Relaxed structures from a DFT study of Al(CH3)2 adsorbed on Al-terminated Al3Ti(110) precovered with 10.0 Cl per nm²

They can include metastable forms and reference structures, such as a clean host or a free molecule. Learned potentials proposed many of the starting structures, and made any amorphous part.

A slab (Al67C2Cl14H6Ti18), relaxed in rev-vdW-DF2 with the first 48 atoms held:
107
Lattice="10.842 0 0 -2.7105 12.9145 0 0 0 27.5" pbc="T T F"
Al 1.355 2.152 6
Al 4.066 2.152 6
Al 6.776 2.152 6
Al 9.487 2.152 6
Al -1.355 6.457 6
Al 1.355 6.457 6
Al 4.066 6.457 6
Al 6.776 6.457 6
Al -1.355 10.762 6
Al 1.355 10.762 6
Al 4.066 10.762 6
Al 6.776 10.762 6
Al 0 0 7.355
Ti 2.711 0 7.355
Al 5.421 0 7.355
Ti 8.132 0 7.355
Ti 0 4.305 7.355
Al 2.71 4.305 7.355
Ti 5.421 4.305 7.355
Al 8.132 4.305 7.355
Al 0 8.61 7.355
Ti 2.711 8.61 7.355
Al 5.421 8.61 7.355
Ti 8.131 8.61 7.355
Al 1.355 2.152 8.71
Al 4.066 2.152 8.71
Al 6.776 2.152 8.71
Al 9.487 2.152 8.71
Al -1.355 6.457 8.71
Al 1.355 6.457 8.71
Al 4.066 6.457 8.71
Al 6.776 6.457 8.71
Al -1.355 10.762 8.71
Al 1.355 10.762 8.71
Al 4.066 10.762 8.71
Al 6.776 10.762 8.71
Ti 0 0 10.066
Al 2.711 0 10.066
Ti 5.421 0 10.066
Al 8.132 0 10.066
Al 0 4.305 10.066
Ti 2.71 4.305 10.066
Al 5.421 4.305 10.066
Ti 8.132 4.305 10.066
Ti 0 8.61 10.066
Al 2.711 8.61 10.066
Ti 5.421 8.61 10.066
Al 8.131 8.61 10.066
Al 4.105 2.158 11.34
Al 6.768 2.163 11.42
Al 4.079 6.443 11.395
Al 6.787 6.436 11.385
Al 1.341 6.47 11.372
Al 9.48 6.471 11.402
Al 6.79 10.726 11.411
Al 1.383 2.176 11.489
Al 9.469 2.158 11.504
Al -1.361 10.747 11.456
Al 4.08 10.741 11.49
Al 1.335 10.753 11.505
Ti 2.701 0.028 12.816
Al 5.386 0.05 12.818
Ti 0.004 4.342 12.756
Ti 5.402 4.312 12.798
Al 8.131 4.346 12.823
Al 2.7 4.488 12.838
Al 0.011 8.43 12.77
Al 5.451 8.493 12.823
Ti 2.712 8.56 12.758
Ti 8.148 8.595 12.79
Ti 5.39 12.882 12.773
Al 8.116 12.863 12.785
Al 3.663 2.259 13.838
Al 7.051 2.172 14.065
Al 6.748 6.389 14.089
Al -0.637 10.679 14.092
Al 6.518 10.725 14.055
Al 9.493 6.331 14.235
Al 1.38 6.417 14.171
Al 4.076 6.536 14.21
Cl 2.796 9.8 14.794
Al 4.151 11.729 14.805
Al 9.201 0.834 14.925
Al 1.398 1.037 14.898
Cl 0.095 2.974 14.872
Cl 8.309 9.657 15.169
Cl 5.234 3.125 15.283
Al 1.014 12.549 15.3
Cl 0.097 7.09 15.999
Cl 7.821 6.054 16.07
Cl 8.098 2.32 16.275
Cl 5.531 10.555 16.256
Cl 4.538 7.221 16.409
Cl 0.186 10.685 16.374
Cl 10.655 0.101 16.485
Cl 2.406 4.631 16.48
Cl 2.95 12.65 16.559
Cl 2.761 1.187 16.815
H 5.808 4.368 17.881
Al 3.606 5.73 18.007
H 1.833 7.538 18.495
C 5.082 4.625 18.667
H 4.706 3.678 19.089
C 2.49 6.9 19.106
H 5.637 5.14 19.468
H 3.106 7.562 19.736
H 1.845 6.315 19.781

A slab (Al67C2Cl14H6Ti18), relaxed in rev-vdW-DF2 with the first 48 atoms held:
107
Lattice="10.842 0 0 -2.7105 12.9145 0 0 0 27.5" pbc="T T F"
Al 1.355 2.152 6
Al 4.066 2.152 6
Al 6.776 2.152 6
Al 9.487 2.152 6
Al -1.355 6.457 6
Al 1.355 6.457 6
Al 4.066 6.457 6
Al 6.776 6.457 6
Al -1.355 10.762 6
Al 1.355 10.762 6
Al 4.066 10.762 6
Al 6.776 10.762 6
Al 0 0 7.355
Ti 2.711 0 7.355
Al 5.421 0 7.355
Ti 8.132 0 7.355
Ti 0 4.305 7.355
Al 2.71 4.305 7.355
Ti 5.421 4.305 7.355
Al 8.132 4.305 7.355
Al 0 8.61 7.355
Ti 2.711 8.61 7.355
Al 5.421 8.61 7.355
Ti 8.131 8.61 7.355
Al 1.355 2.152 8.71
Al 4.066 2.152 8.71
Al 6.776 2.152 8.71
Al 9.487 2.152 8.71
Al -1.355 6.457 8.71
Al 1.355 6.457 8.71
Al 4.066 6.457 8.71
Al 6.776 6.457 8.71
Al -1.355 10.762 8.71
Al 1.355 10.762 8.71
Al 4.066 10.762 8.71
Al 6.776 10.762 8.71
Ti 0 0 10.066
Al 2.711 0 10.066
Ti 5.421 0 10.066
Al 8.132 0 10.066
Al 0 4.305 10.066
Ti 2.71 4.305 10.066
Al 5.421 4.305 10.066
Ti 8.132 4.305 10.066
Ti 0 8.61 10.066
Al 2.711 8.61 10.066
Ti 5.421 8.61 10.066
Al 8.131 8.61 10.066
Al 6.738 2.158 11.339
Al 4.078 2.159 11.423
Al 1.35 6.448 11.383
Al 4.051 6.417 11.365
Al -1.348 6.493 11.386
Al 6.765 6.473 11.419
Al -1.371 10.735 11.401
Al 1.38 2.165 11.502
Al 9.464 2.178 11.485
Al 1.339 10.733 11.473
Al 4.088 10.753 11.5
Al 6.788 10.754 11.466
Al 5.464 0.032 12.822
Ti 8.153 0.052 12.818
Ti -0.019 4.336 12.771
Ti 5.427 4.313 12.8
Al 2.697 4.378 12.816
Al 8.128 4.482 12.828
Al -0.015 8.463 12.786
Al 5.406 8.482 12.813
Ti 2.701 8.573 12.771
Ti 8.126 8.602 12.795
Al -2.677 12.896 12.791
Ti 0.049 12.865 12.781
Al 7.148 2.26 13.84
Al -1.02 10.682 14.015
Al 3.725 2.19 14.056
Al 4.093 6.419 14.06
Al 6.132 10.754 14.107
Al 1.331 6.385 14.21
Al 9.432 6.433 14.153
Al 6.76 6.506 14.25
Cl 2.627 9.697 14.844
Al 1.313 11.698 14.816
Al 9.472 1.111 14.882
Cl -0.165 3.084 14.917
Al 1.697 0.694 14.972
Cl 8.019 9.786 15.162
Cl 5.559 3.106 15.274
Al 4.443 12.583 15.303
Cl 2.968 6.102 16.021
Cl -0.167 6.991 16.012
Cl 2.692 2.308 16.265
Cl -0.042 10.556 16.294
Cl 6.193 7.289 16.404
Cl 5.257 10.7 16.359
Cl 0.174 0.111 16.505
Cl 8.258 4.656 16.554
Cl 2.508 12.648 16.558
Cl 8.096 1.221 16.808
H 4.933 4.388 17.901
Al 7.087 5.813 18.051
H 8.909 7.582 18.493
C 5.567 4.774 18.713
C 8.223 6.992 19.121
H 5.912 3.906 19.299
H 4.924 5.377 19.374
H 7.621 7.699 19.715
H 8.841 6.415 19.828

A slab (Al67C2Cl14H6Ti18), relaxed in rev-vdW-DF2 with the first 48 atoms held:
107
Lattice="10.842 0 0 -2.7105 12.9145 0 0 0 27.5" pbc="T T F"
Al 1.355 2.152 6
Al 4.066 2.152 6
Al 6.776 2.152 6
Al 9.487 2.152 6
Al -1.355 6.457 6
Al 1.355 6.457 6
Al 4.066 6.457 6
Al 6.776 6.457 6
Al -1.355 10.762 6
Al 1.355 10.762 6
Al 4.066 10.762 6
Al 6.776 10.762 6
Al 0 0 7.355
Ti 2.711 0 7.355
Al 5.421 0 7.355
Ti 8.132 0 7.355
Ti 0 4.305 7.355
Al 2.71 4.305 7.355
Ti 5.421 4.305 7.355
Al 8.132 4.305 7.355
Al 0 8.61 7.355
Ti 2.711 8.61 7.355
Al 5.421 8.61 7.355
Ti 8.131 8.61 7.355
Al 1.355 2.152 8.71
Al 4.066 2.152 8.71
Al 6.776 2.152 8.71
Al 9.487 2.152 8.71
Al -1.355 6.457 8.71
Al 1.355 6.457 8.71
Al 4.066 6.457 8.71
Al 6.776 6.457 8.71
Al -1.355 10.762 8.71
Al 1.355 10.762 8.71
Al 4.066 10.762 8.71
Al 6.776 10.762 8.71
Ti 0 0 10.066
Al 2.711 0 10.066
Ti 5.421 0 10.066
Al 8.132 0 10.066
Al 0 4.305 10.066
Ti 2.71 4.305 10.066
Al 5.421 4.305 10.066
Ti 8.132 4.305 10.066
Ti 0 8.61 10.066
Al 2.711 8.61 10.066
Ti 5.421 8.61 10.066
Al 8.131 8.61 10.066
Al -1.394 10.757 11.34
Al 6.763 2.189 11.411
Al 1.369 6.445 11.373
Al 4.073 6.443 11.402
Al 6.766 6.479 11.385
Al 9.474 6.472 11.394
Al 6.785 10.751 11.42
Al 1.376 2.161 11.505
Al 4.072 2.168 11.456
Al 9.473 2.174 11.49
Al 1.328 10.739 11.489
Al 4.084 10.757 11.504
Ti 8.163 0.033 12.774
Al 5.436 0.053 12.784
Ti 5.405 4.32 12.791
Ti -0.001 4.355 12.76
Al 8.101 4.42 12.823
Al 2.7 4.485 12.77
Al 0.011 8.428 12.836
Ti 2.707 8.572 12.755
Al 5.422 8.571 12.823
Ti 8.151 8.602 12.798
Al -2.675 12.864 12.818
Ti 0.01 12.887 12.816
Al -0.954 10.655 13.838
Al 3.346 2.237 14.092
Al 7.034 2.19 14.055
Al 6.804 6.526 14.09
Al 6.505 10.742 14.066
Al 9.476 6.377 14.207
Al 1.331 6.504 14.179
Al 4.061 6.586 14.235
Al 9.402 1.186 14.805
Cl -0.084 3.116 14.797
Cl 2.621 9.945 14.87
Al 1.313 11.878 14.897
Al 4.351 12.078 14.924
Cl 5.243 3.259 15.169
Al 1.697 0.364 15.3
Cl 8.322 9.784 15.285
Cl 2.626 5.811 15.996
Cl 5.737 6.87 16.071
Cl 8.022 2.359 16.257
Cl 5.459 10.596 16.276
Cl 2.526 2.225 16.377
Cl 9.008 5.695 16.41
Cl 0.323 8.264 16.467
Cl 2.897 12.814 16.485
Cl 10.604 0.264 16.559
Cl -0.05 11.72 16.813
H 7.815 8.573 17.916
Al -0.86 7.157 18.005
H 0.876 5.301 18.442
C 8.533 8.276 18.696
C 0.265 5.965 19.072
H -1.911 9.202 19.144
H 7.964 7.753 19.482
H -0.345 5.329 19.734
H 0.954 6.537 19.713

A slab (Al67C2Cl14H6Ti18), relaxed in rev-vdW-DF2 with the first 48 atoms held:
107
Lattice="10.842 0 0 -2.7105 12.9145 0 0 0 27.5" pbc="T T F"
Al 1.355 2.152 6
Al 4.066 2.152 6
Al 6.776 2.152 6
Al 9.487 2.152 6
Al -1.355 6.457 6
Al 1.355 6.457 6
Al 4.066 6.457 6
Al 6.776 6.457 6
Al -1.355 10.762 6
Al 1.355 10.762 6
Al 4.066 10.762 6
Al 6.776 10.762 6
Al 0 0 7.355
Ti 2.711 0 7.355
Al 5.421 0 7.355
Ti 8.132 0 7.355
Ti 0 4.305 7.355
Al 2.71 4.305 7.355
Ti 5.421 4.305 7.355
Al 8.132 4.305 7.355
Al 0 8.61 7.355
Ti 2.711 8.61 7.355
Al 5.421 8.61 7.355
Ti 8.131 8.61 7.355
Al 1.355 2.152 8.71
Al 4.066 2.152 8.71
Al 6.776 2.152 8.71
Al 9.487 2.152 8.71
Al -1.355 6.457 8.71
Al 1.355 6.457 8.71
Al 4.066 6.457 8.71
Al 6.776 6.457 8.71
Al -1.355 10.762 8.71
Al 1.355 10.762 8.71
Al 4.066 10.762 8.71
Al 6.776 10.762 8.71
Ti 0 0 10.066
Al 2.711 0 10.066
Ti 5.421 0 10.066
Al 8.132 0 10.066
Al 0 4.305 10.066
Ti 2.71 4.305 10.066
Al 5.421 4.305 10.066
Ti 8.132 4.305 10.066
Ti 0 8.61 10.066
Al 2.711 8.61 10.066
Ti 5.421 8.61 10.066
Al 8.131 8.61 10.066
Al 4.083 2.169 11.417
Al 6.75 2.164 11.372
Al 1.357 6.448 11.386
Al 4.06 6.418 11.366
Al -1.35 6.484 11.438
Al 6.775 6.467 11.406
Al -1.376 10.745 11.399
Al 6.789 10.734 11.423
Al 1.382 2.163 11.501
Al 9.47 2.153 11.493
Al 1.33 10.741 11.486
Al 4.083 10.748 11.485
Ti 2.726 0.001 12.778
Al 5.429 0.04 12.79
Ti 0.006 4.339 12.758
Ti 5.443 4.316 12.802
Al 2.719 4.37 12.816
Al 8.143 4.385 12.815
Al 0.024 8.446 12.787
Al 5.435 8.509 12.826
Ti 2.722 8.569 12.753
Ti 8.15 8.589 12.809
Al 8.137 12.834 12.798
Ti 5.427 12.887 12.806
Al 7.14 2.144 13.916
Al -0.896 10.665 13.992
Al 3.78 2.208 14.067
Al 4.098 6.444 14.06
Al 6.455 10.728 14.068
Al 1.349 6.378 14.222
Al 6.774 6.513 14.177
Al 9.458 6.191 14.371
Cl -0.069 2.863 14.804
Cl 2.731 9.851 14.793
Al 1.504 1.005 14.866
Al 4.182 11.88 14.911
Al 1.144 12.078 14.964
Al 9.242 0.849 15.083
Cl 8.21 9.694 15.225
Cl 5.616 3.175 15.292
Cl -0.023 7.32 15.941
Cl 3.001 6.048 16.028
Cl 2.753 2.317 16.293
Cl 8.698 4.895 16.359
Cl 6.241 7.192 16.418
Cl 0.081 10.746 16.422
Cl 5.433 10.657 16.37
Cl 0.18 0.054 16.461
Cl 2.719 12.73 16.507
Cl 8.219 1.591 16.865
H 5.603 4.222 18.04
Al 7.491 5.981 17.977
H 9.016 8.052 18.233
C 6.301 4.652 18.774
C 8.583 7.301 18.911
H 6.873 3.819 19.212
H -1.423 6.82 19.445
H 5.699 5.098 19.582
H 7.982 7.838 19.662

A slab (Al67C2Cl14H6Ti18), relaxed in rev-vdW-DF2 with the first 48 atoms held:
107
Lattice="10.842 0 0 -2.7105 12.9145 0 0 0 27.5" pbc="T T F"
Al 1.355 2.152 6
Al 4.066 2.152 6
Al 6.776 2.152 6
Al 9.487 2.152 6
Al -1.355 6.457 6
Al 1.355 6.457 6
Al 4.066 6.457 6
Al 6.776 6.457 6
Al -1.355 10.762 6
Al 1.355 10.762 6
Al 4.066 10.762 6
Al 6.776 10.762 6
Al 0 0 7.355
Ti 2.711 0 7.355
Al 5.421 0 7.355
Ti 8.132 0 7.355
Ti 0 4.305 7.355
Al 2.71 4.305 7.355
Ti 5.421 4.305 7.355
Al 8.132 4.305 7.355
Al 0 8.61 7.355
Ti 2.711 8.61 7.355
Al 5.421 8.61 7.355
Ti 8.131 8.61 7.355
Al 1.355 2.152 8.71
Al 4.066 2.152 8.71
Al 6.776 2.152 8.71
Al 9.487 2.152 8.71
Al -1.355 6.457 8.71
Al 1.355 6.457 8.71
Al 4.066 6.457 8.71
Al 6.776 6.457 8.71
Al -1.355 10.762 8.71
Al 1.355 10.762 8.71
Al 4.066 10.762 8.71
Al 6.776 10.762 8.71
Ti 0 0 10.066
Al 2.711 0 10.066
Ti 5.421 0 10.066
Al 8.132 0 10.066
Al 0 4.305 10.066
Ti 2.71 4.305 10.066
Al 5.421 4.305 10.066
Ti 8.132 4.305 10.066
Ti 0 8.61 10.066
Al 2.711 8.61 10.066
Ti 5.421 8.61 10.066
Al 8.131 8.61 10.066
Al 1.349 6.471 11.35
Al 6.818 10.755 11.336
Al 4.088 2.187 11.407
Al 4.062 6.424 11.4
Al 6.793 6.442 11.414
Al -1.35 6.493 11.402
Al -1.362 10.755 11.42
Al 1.378 2.182 11.474
Al 6.772 2.16 11.467
Al 9.473 2.159 11.497
Al 4.091 10.738 11.491
Al 1.338 10.751 11.516
Ti 2.687 0.048 12.779
Al 5.411 0.026 12.793
Ti 0.011 4.337 12.772
Ti 5.44 4.322 12.796
Al 2.736 4.44 12.827
Al 8.159 4.439 12.776
Al 5.419 8.438 12.825
Al 0.007 8.534 12.802
Ti 2.733 8.567 12.768
Ti 8.133 8.603 12.797
Ti 5.419 12.868 12.819
Al 8.109 12.885 12.818
Al 6.43 10.657 13.836
Al 3.791 2.22 14.034
Al 1.393 6.543 14.045
Al -0.978 10.728 14.046
Al 7.482 2.186 14.104
Al 4.059 6.451 14.223
Al 6.74 6.487 14.211
Al 9.461 6.463 14.233
Al 1.43 1.211 14.809
Cl 0.125 3.211 14.851
Cl 2.917 9.826 14.924
Al 4.106 11.8 14.88
Al 1.047 12.213 14.972
Cl 5.606 3.164 15.167
Al 9.133 0.325 15.307
Cl 8.042 9.835 15.268
Cl 7.944 5.773 16.044
Cl 0.209 6.799 16.008
Cl 2.81 2.314 16.297
Cl 0.06 10.603 16.265
Cl 8.339 2.206 16.372
Cl 3.49 5.651 16.382
Cl 5.61 8.211 16.473
Cl 2.572 12.803 16.503
Cl 0.233 0.259 16.552
Cl 5.485 11.675 16.807
H 2.287 8.71 17.644
Al 4.332 7.172 17.988
C 2.843 8.326 18.512
H 6.109 5.414 18.604
H 3.205 9.198 19.082
C 5.401 6.04 19.17
H 2.124 7.793 19.157
H 4.765 5.368 19.768
H 5.99 6.646 19.877

A slab (Al66Cl14Ti18), relaxed in rev-vdW-DF2 with the first 48 atoms held:
98
Lattice="10.842 0 0 -2.7105 12.9145 0 0 0 27.5" pbc="T T F"
Al 1.355 2.152 6
Al 4.066 2.152 6
Al 6.776 2.152 6
Al 9.487 2.152 6
Al -1.355 6.457 6
Al 1.355 6.457 6
Al 4.066 6.457 6
Al 6.776 6.457 6
Al -1.355 10.762 6
Al 1.355 10.762 6
Al 4.066 10.762 6
Al 6.776 10.762 6
Al 0 0 7.355
Ti 2.711 0 7.355
Al 5.421 0 7.355
Ti 8.132 0 7.355
Ti 0 4.305 7.355
Al 2.71 4.305 7.355
Ti 5.421 4.305 7.355
Al 8.132 4.305 7.355
Al 0 8.61 7.355
Ti 2.711 8.61 7.355
Al 5.421 8.61 7.355
Ti 8.131 8.61 7.355
Al 1.355 2.152 8.71
Al 4.066 2.152 8.71
Al 6.776 2.152 8.71
Al 9.487 2.152 8.71
Al -1.355 6.457 8.71
Al 1.355 6.457 8.71
Al 4.066 6.457 8.71
Al 6.776 6.457 8.71
Al -1.355 10.762 8.71
Al 1.355 10.762 8.71
Al 4.066 10.762 8.71
Al 6.776 10.762 8.71
Ti 0 0 10.066
Al 2.711 0 10.066
Ti 5.421 0 10.066
Al 8.132 0 10.066
Al 0 4.305 10.066
Ti 2.71 4.305 10.066
Al 5.421 4.305 10.066
Ti 8.132 4.305 10.066
Ti 0 8.61 10.066
Al 2.711 8.61 10.066
Ti 5.421 8.61 10.066
Al 8.131 8.61 10.066
Al 6.74 2.162 11.332
Al 4.078 2.156 11.424
Al 4.06 6.427 11.423
Al -1.357 6.482 11.41
Al 1.347 6.454 11.407
Al 6.763 6.47 11.433
Al -1.377 10.734 11.402
Al 1.373 2.158 11.507
Al 9.474 2.171 11.476
Al 1.342 10.735 11.474
Al 4.081 10.768 11.501
Al 6.788 10.762 11.467
Al 8.127 4.427 12.74
Al 5.457 0.044 12.824
Ti 8.152 0.072 12.822
Ti -0.022 4.327 12.788
Al 2.69 4.348 12.795
Ti 5.412 4.318 12.793
Al -0.02 8.521 12.772
Ti 2.7 8.58 12.798
Al 5.397 8.551 12.761
Ti 8.115 8.588 12.802
Al -2.683 12.898 12.802
Ti 0.042 12.855 12.783
Al 7.092 2.273 13.841
Al -1.049 10.672 14.027
Al 3.681 2.195 14.062
Al 6.128 10.758 14.12
Al 1.335 6.386 14.211
Al 9.458 6.412 14.239
Al 4.069 6.482 14.241
Al 6.766 6.448 14.282
Al 9.479 1.202 14.85
Al 1.331 11.676 14.813
Cl 2.624 9.695 14.9
Al 1.709 0.598 15.007
Cl -0.213 3.19 14.988
Cl 8.004 9.709 15.192
Cl 5.537 3.186 15.284
Al 4.468 12.648 15.307
Cl 8.079 5.46 15.973
Cl 2.742 5.632 15.983
Cl -0.044 7.259 15.956
Cl 5.449 7.388 15.983
Cl 2.689 2.201 16.297
Cl -0.068 10.68 16.348
Cl 5.299 10.816 16.404
Cl 0.105 0.123 16.494
Cl 2.536 12.689 16.542
Cl 8.085 1.411 16.766
